Crystal, Space group, System, Functional, Remark, Result, lab value
SiGe, P3m1, -, HSE06@PBE, -, calculated band gap 1.0 eV, "Si0.5Ge0.5 (alloy, amorphous): optical gap = 1.43 eV (film, hydrogenated a-Si,Ge:H, about 50 at.% Ge, magnetron sputtered, Tauc plot)"
wurtzite GaP, -, "(10-10) face, 10.1 Å film", PBE+D3(BJ), doubtful: it includes the strain energy of another functional's geometry, surface energy 0.9 J/m2, "GaP (zinc-blende, F-43m): surface energy = 1.9 J/m² ((110) face)"
Ag2S, Cmcm, "(100) surface, 9.3 Å film", DFT-PBE, -, electron affinity 4.2 eV, Ag2S (P21/c): electron affinity = 3.66 eV
FeMnNi2, I-4m2, -, DFT (LDA), not the ground state; doubtful: it includes the strain energy of another functional's geometry, formation energy 0.0 eV/atom, -
NO2SrTa, Pmc2_1, "(010) face, 23.0 Å film", DFT-PBEsol, -, surface energy 1.8 J/m2, -
GeO4Sn, I4_1md, -, DFT-HSE06, -, calculated smallest direct gap 2.526 eV, -
Cu9NiPt2, P4/mmm, "point defect Au(Cu) (site 4 of 4), 5.56% Au", DFT (LDA), doubtful, density of states within about 0.4 eV of the Fermi level 0.442 states/eV per atom, -
CdMnO6Ti2, Pc, -, DFT-r2SCAN, not the ground state, largest spin moment on one atom 4.081 μB, -
Ge2NiPt, P2_1/m, "(010) face, 3.6 Å film", DFT (LDA), -, density of states within about 0.2 eV of the Fermi level 0.521 states/eV per atom, -
HfN, P6_3/mmc, "(10-10) face, 8.1 Å film", DFT-PBEsol, -, mean distance to the nearest neighbour 2.199 Å; distance between the film's outermost nuclei 6.792 Å; shortest distance between two atoms 2.165 Å, -
InGaAl4P6, P3m1, -, DFT-PBE, -, electron effective mass 0.35 m_e, -
Sc4InN5, Immm, -, DFT-r2SCAN, -, lattice constant a 3.219 Å; lattice constant b 4.544 Å; lattice constant c 16.03 Å, -
C2TaV, P4/mmm, "(110) face, 4.3 Å film", PET-OMAD-S (machine-learned potential), -, surface energy 1.6 J/m2, -
2H-MoTe2, P63/mmc, "neutral Te interstitial, 24-atom cell", DFT (LDA), -, calculated gap between filled and empty levels 0.000 eV, -
diamond cubic Si, Fd-3m, "(110) surface, 17.4 Å film, hydrogen-capped", DFT (LDA), -, surface energy relative to the bulk and H2 molecules -0.007 J/m², -
BiSb3Se2Te4, Cm, "sheet, 2 layers", PBE+D3(BJ), -, cleavage energy 0.4 J/m2, -